Crystal, Symmetry, Theory, E_form [eV atom⁻¹]
Co₄GeB, #62, r²SCAN, -0.05